the gas-phase reaction WOCl4 → WCl4 + O
functional: a collision-limit estimate on r2SCAN-D4//PBE0-D3(BJ) with Lindemann falloff
remark: not checked against measurements
lg(k<sub>upper</sub> / s⁻¹) at 300 °C, 100 Pa of N<sub>2</sub>: -37.7

5-atom Ni cluster on the W(110) surface, no reaction with the surface
functional: r2SCAN+rVV10
remark: this method missed its lab check
energy of the heaped or upright form less the flat-lying form: 1.27 eV

sapphire (alumina), K<sub>Al</sub>
functional: r2SCAN meta-GGA
number of unpaired electrons in the -1 charge state: 1
number of unpaired electrons in the -2 charge state: 0.0

amorphous phase of In-Ga-Zn-O with 1:2:1 cation stoichiometry, Ga atom (bonded to 4 O; 2.95 Å from the defect) at interstitial H (charge +1; as a hydroxyl; nearest metals Ga at 2.5 Å, In at 2.7 Å, Zn at 2.7 Å, In at 2.9 Å and Ga at 2.9 Å)
functional: LAK on r2SCAN geometries
remark: such values missed their lab check; a learned potential made the glass
C_Q (e²qQ/h) of ⁷¹Ga: 13.8 MHz

interstitial H in a-InGaZnO<sub>4</sub> cooled at a rate of 3 K ps⁻¹, structure 6, 168 atoms per cell
functional: r2SCAN meta-GGA
remark: a learned potential made the glass; not checked against measurements; the RPA puts such levels lower in energy
E<sub>CBM</sub> − ε(+1/-1) for the lowest-energy site at each q (hydride only at q = -1): -1.18 eV

GaAs (gallium arsenide) (F-43m), Fe substituting for Ga at the As core of a 30° Shockley partial, Burgers vector 1/6⟨112⟩, line along ⟨110⟩, glide plane (111), core structure: glide set, with its core atoms paired along the line, one defect per 16.0 Å of line
functional: r2SCAN meta-GGA
remark: not checked against measurements; includes the potential of a charged line, which depends on the cell
charge transition level ε(0/-1) at the dislocation core, relative to the bulk VBM: 0.19 eV

silanol-terminated SiO<sub>2</sub> (α-cristobalite, (101) face) with 4.9 single ≡Si–OH sites per nm², O atom (in a molecule with no bond to the surface; bonded to C; accepting 2 H bonds from O) of intact adsorbed EtCOOH, surface concentration Γ = 0.61 nm⁻²
functional: PBEsol ΔSCF on r2SCAN+rVV10 geometries
remark: not checked against measurements
core-level O 1s binding-energy shift (relative to O bonded to C in gaseous EtCOOH): -0.10 eV

3C-SiC (F-43m), O on C's site, charge +1, 1 unpaired electron, no free-carrier scattering
functional: r2SCAN + T-matrix and Boltzmann transport
remark: this method missed its lab check on dopants that give free carriers; the defect's scattering is probably a little low; leaves out scattering by the defect's spin or reorientation
defect density required to reduce the lattice thermal conductivity by 10% at 300 K: 4e+18 cm⁻³
defect density required to reduce the lattice thermal conductivity by 50% at 300 K: 1.2e+20 cm⁻³